Simulation summary

diamond cubic Si in Fd-3m, Bi on Si's site next to a vacancy of Si, charge 0, spin 1/2, about Cs symmetry, nucleus: Si with 3 Si at 2.34 to 2.36 Å, with the most spin, mean of 2 alike by HSE (remark: the ground state is unsure; may be spin-contaminated; the isotropic part lacks core polarization) -> ²⁹Si a_iso -283 MHz, A_dip(²⁹Si) (A∥ = A_iso + 2A_dip) -50.0 MHz
4H-SiC in P63mc, C on Si's site next to Ga on Si's site, 4H polytype, charge 0, spin 1/2, on the hexagonal site of Si and the quasi-cubic site of Si, about Cs symmetry, nucleus: Si with 4 C at 1.87 to 1.93 Å, 1.93 Å from the atom with the most spin, mean of 2 alike by HSE (remark: the isotropic part lacks core polarization) -> ²⁹Si a_iso 26.2 MHz, A_dip(²⁹Si) (A∥ = A_iso + 2A_dip) -1.21 MHz